Ag2PbMnCl6 (R-3, #148), neutral Cl monovacancy, 30-atom host supercell; PBE0; calculated gap between filled and empty levels 1.687 eV; net spin moment of the cell 14 μB; largest spin moment on one atom 4.583 μB
WCu4Al3 (P4/mmm, #123); r2SCAN meta-GGA; density of states within about 0.2 eV of the Fermi level 0.216 states/eV per atom
Si3GeC4 (Amm2, #38); DFT (PBEsol); mean electron effective mass 0.36 m_e
cubic double perovskite Sr2AlNbO6, Na-for-Sr substitution, 7.14% Na-doped; MS1; calculated widest gap near the Fermi level 3.436 eV; calculated gap between filled and empty levels 0.000 eV
CrZrCN (R3m), (11-20) surface, 9.4 Å film; r2SCAN meta-GGA (remark: not the ground state; doubtful); density of states within about 0.2 eV of the Fermi level 0.363 states/eV per atom; spin polarisation near the Fermi level 8.58 %; largest spin moment on one atom 2.457 μB
Zr6InAl (Pm-3), Ga substituting for Al, 1 in 4; r2SCAN+D3(BJ)-ATM+SOC; density of states within about 0.4 eV of the Fermi level 1.046 states/eV per atom
Fr2TeS2 (Cmc21, #36); DFT (PBEsol); calculated smallest direct gap 1.154 eV
MgBe2Te3 (Cc, #9); r2SCAN+D3(BJ); formation energy -0.6 eV/atom
NbMoS2Se2 (P-6m2); GFN1-xTB (tight binding) (remark: doubtful: it relaxed to a cell whose proportions differ from the given one's by over 8%); density of states within about 0.4 eV of the Fermi level 0.636 states/eV per atom
Fe2Co5Pd5 (C2/m, #12); DFT (PBEsol); density 10.37 g/cm³; mean distance to the nearest neighbour 2.523 Å; lattice constant a 11.23 Å; lattice constant b 3.611 Å; lattice constant c 8.272 Å; β of the conventional cell 116.4 °
SrMgGa4 (P6/mmm); r2SCAN meta-GGA; volume 21 Å³/atom
Mn2Ga2Sn, (0001) film, about 15 Å thick (on the ordered crystal's own axes), with Pb for the outermost Ga; r2SCAN meta-GGA; density of states within about 0.2 eV of the Fermi level 0.694 states/eV per atom; spin polarisation near the Fermi level -55.78 %; largest spin moment on one atom 3.281 μB
GeTe (R-3m, #166), sheet, 3 layers thick; HSE06 hybrid DFT; calculated smallest direct gap 0.521 eV
Y5Ir2 (P-1, #2), Pd-for-Ir substitution, 1/8 substitution; HSE06 hybrid DFT; density of states within about 0.4 eV of the Fermi level 0.800 states/eV per atom
SrS2O6 (R3, #146), sheet, 1 monolayer; PBEsol+D3(BJ); electron affinity 2.1 eV
(010) Ga3NPSb surface (Cm, #8), 7.5 Å thick; r2SCAN meta-GGA; electron affinity 3.7 eV
PbSnSSe (Pm, #6), sheet, 1 monolayer; HSE06 hybrid DFT (remark: doubtful); electron affinity 3.9 eV
Sr2AgCu3Sb4 (P-4m2, #115), neutral Sb monovacancy (site 1 of 3), supercell size: 30 atoms, reference: pure elements; HSE06 hybrid DFT (remark: doubtful: it includes the strain energy of another functional's geometry); formation energy 0.5 eV
RuCoAl2 (Cmmm); r2SCAN meta-GGA; volume 12 Å³/atom
Hf2Zr5TiC4N4 (C2/m, #12); HISS (remark: doubtful: it includes the strain energy of another functional's geometry); energy of mixing from HfTi3C2N2 and HfZr3C2N2 in the R-3m structure 28.76 meV/atom
Mg2Al2S3Te2 (P-3m1, #164), sheet, 1 monolayer; HSE06+D3; calculated band gap 3.2 eV
Nb2Mo3S7Se3 (Cm, #8); rVV10; density of states within about 0.4 eV of the Fermi level 0.297 states/eV per atom
NbW2Mo2S10, sheet; HSE06 hybrid DFT; calculated widest gap near the Fermi level 1.734 eV; calculated gap between filled and empty levels 0.000 eV
BSb (P42/mnm, #136); DFT-LDA; hole mass (harmonic mean over directions) 0.285 m_e
MgCu2SiS2Se2 (Fmm2, #42), Ga-for-Si substitution, 1/4 substitution; optPBE-vdW; calculated widest gap near the Fermi level 1.257 eV; calculated gap between filled and empty levels 0.000 eV
YSc2Al6 (P6/mmm), (10-10) surface, 20.1 Å film; r2SCAN+SOC; work function 4.4 eV
YbMgSi (Pnma, #62), Cd-for-Mg substitution, 1/8 substitution; r2SCAN meta-GGA; mean distance from the doped site to its 4 nearest neighbours 2.791 Å; change in volume per atom -0.183 %
(11-20) KGdS2 surface (R-3m, #166), 4.0 Å thick; DFT (PBEsol); electron affinity 2.9 eV
(110) RbSb2 surface (C2/m, #12), 4.0 Å thick; HISS (remark: doubtful: it includes the strain energy of another functional's geometry); surface energy 0.4 J/m2
orthorhombic NiGe (Pnma), (110) surface, 4.3 Å film; DFT (PBEsol); mean distance to the nearest neighbour 2.367 Å; distance between the film's outermost nuclei 3.166 Å; shortest distance between two atoms 2.342 Å
Ge8Se2TeS5 (Cm, #8); HLE16 (remark: doubtful); onset of strong absorption (10 per μm) 1.278 eV; refractive index at 589 nm 5.031
Ta3Sn (Pm-3n), Li substituting for Sn, 1 in 8; HSE06 hybrid DFT; density of states within about 0.4 eV of the Fermi level 0.858 states/eV per atom